First-principles data

Calculations on a 6-layer stack of WSe2 in AbA BcB AbA CaC BcB CaC stacking (sites lettered from the bottom, anions in capitals) with optB86b-vdW (remark: not checked against measurements) yield a mean electrostatic potential at layer 2's atoms minus layer 1's (from the bottom) of -39.3 mV, a mean electrostatic potential at layer 3's atoms minus layer 2's (from the bottom) of 49.0 mV, a mean electrostatic potential at layer 4's atoms minus layer 3's (from the bottom) of 50.7 mV, a mean electrostatic potential at layer 5's atoms minus layer 4's (from the bottom) of 49.6 mV and a mean electrostatic potential at layer 6's atoms minus layer 5's (from the bottom) of -57.5 mV.